DFT results

crystal  space group  theory  result
orthorhombic Nb₆NiC₄  No. 63  r²SCAN  plasma frequency 2.40 eV; rms Fermi velocity 2.36 ×10⁵ m/s; resistivity times mean free path 22.5 ×10⁻¹⁶ Ω m²; lowest plasma frequency 1.87 eV; highest plasma frequency 2.94 eV; resistivity times mean free path along best axis 15.9 ×10⁻¹⁶ Ω m²
tetragonal AgBi₂O₄  No. 130  r²SCAN  energy above hull 20 meV/atom; cohesive energy 3.64 eV/atom; density 8.29 g/cm³; formation energy with spin-orbit coupling -0.840 eV/atom
monoclinic Sr₂Rh₂As  No. 15  r²SCAN  reflectance (450 nm) 43 %; reflectance (550 nm) 50 %; reflectance (633 nm) 54 %; reflectance (650 nm) 54 %
tetragonal ScTiSn  No. 129  r²SCAN  sizes of spin moments (with spin-orbit coupling, Ti) 0.80 μB
BaSrCrAmO6  C2/c  HSE  computed least direct gap 1.85 eV
orthorhombic Ti₆AsN₄  No. 63  HSE  computed band gap 0.0 eV
orthorhombic Sr₂CaPt₂  No. 71  r²SCAN  mean Bader charge (Sr) 1.28 e; mean Bader charge (Ca) 1.24 e; mean Bader charge (Pt) -1.90 e
orthorhombic CuPaSn₂S₅  No. 36  r2SCAN with spin–orbit coupling  valence spin splitting 0.00 meV; conduction spin splitting 14 meV; conduction spin splitting coefficient α 0.12 eV Å